At the PBEsol level, W₃Ge₂Si₄ (C2/m) shows a separation of the closest pair of atoms of 2.581 Å.
According to PBEsol, a (110) slab of SiO₂ (roughly 12 Å in thickness, outermost O sites occupied by Se) has a mean nearest-neighbor separation of 1.815 Å, a separation of the outermost nuclei along the surface normal of 13.03 Å and a nearest-neighbour distance from a substitution site to the rest of the slab of 2.349 Å.
As measured, TiO2 (rutile, P42/mnm) has an electron affinity of 3.9 eV (approximate). According to r2SCAN, the (100) surface of rutile TiO2 (P42/mnm) (6.9 Å film) has a conduction band minimum below the vacuum level of 5.7 eV.
According to PBEsol+D3(BJ), a neutral germanium-site vacancy (V_Ge) (site 1 of 2) in ZnMgGe₂O₆ (R3) (40-atom supercell) has a theoretical width of the largest electronic gap close to E_F of 2.217 eV and a theoretical E_LUMO − E_HOMO of 0.000 eV.
At the LDA level, a nanosheet of Ge₄STe₂Se (remark: doubtful: it includes the strain energy of another functional's geometry) shows an E_mix (reference: Ge₄SSe₃ and Ge₄STe₃ sheets of the same type) of 2.499 meV/atom.
According to PBEsol, Ru₅Nb₂Ti₃ (P2/m) has a volume of 15 Å³/atom.
According to HSEsol, InSc₂Y₂N₅ (R3m) has a theoretical width of the largest electronic gap close to E_F of 1.483 eV and a theoretical E_LUMO − E_HOMO of 1.483 eV.
At the PBE+D3(BJ) level, a nanosheet of CdI2-type IrTe₂ (1-layer) shows a D(E) averaged from about 0.2 eV below to about 0.2 eV above E_F of 0.844 states/eV per atom.
At the PBE level, the (0 1 0) face of TaHfSi (Amm2) (5.3 Å slab) shows a workfunction of 3.9 eV.
According to PBE, B substituting for C (site 2 of 2) in HfC (P63mc) (1 in 16) has a length of lattice vector a of 3.821 Å, a unit-cell edge length c of 9.596 Å, an average bond length at the dopant site (4 nearest neighbors) of 2.284 Å and a change in average atomic volume of -3.869 %.
At the LDA level, a sheet of NbMoS2Se2 (Pm) (1 layer) (remark: doubtful: it includes the strain energy of another functional's geometry) shows a formation energy from the elements of -0.9 eV/atom.
At the PET-OMat-S+D3(BJ) (machine-learned potential) level, ZnSiN2 (R3m) shows a shear modulus (VRH average) of 93.30 GPa and a Hill Young's modulus E_H of 237.5 GPa.